crystal & space group & theory & remark & highest-frequency Γ mode without LO–TO splitting [cm-1] \\
\hline
BaVNiAs$_2$ & I-4m2, #119 & MACE-MPA-0 (machine-learned potential) & without LO-TO splitting & 239 \\
Sc$_2$Au$_3$In & P-3m1, #164 & PET-OMat-S (machine-learned potential) & without LO-TO splitting & 219 \\
ordered Mg$_{0.5}$Hg$_{0.25}$Zn$_{0.25}$S & P3m1, #156 & DFT (PBEsol) & without LO-TO splitting & 377 \\
ordered PbS$_{0.2}$Se$_{0.8}$ & I4/m, #87 & DFT (PBEsol) & without LO-TO splitting & 167 \\
CdGaAsS & R3m, #160 & PET-MAD-S 1.6 (machine-learned potential) & without LO-TO splitting & 301 \\
CsLiSnCl$_6$ & P312, #149 & MACE-MPA-0+D3(BJ) (machine-learned potential) & without LO-TO splitting & 317 \\
Cu$_6$InSn & P-6m2, #187 & DFT (PBEsol) & without LO-TO splitting & 228 \\
La$_6$PSb$_5$ & C2/m, #12 & DFT (PBEsol) & without LO-TO splitting & 192 \\
Ag2GeTe3 & Imm2 & DFT (PBEsol) & without LO-TO splitting & 220 \\
La$_8$PdSn$_2$ & C2/m, #12 & DFT (PBEsol) & without LO-TO splitting & 136 \\
Y$_2$Cu$_2$O$_5$ & C2/m, #12 & MACE-MPA-0 (machine-learned potential) & without LO-TO splitting & 556 \\
TaFe$_2$Pt & I-4m2, #119 & DFT (PBEsol) & without LO-TO splitting & 237 \\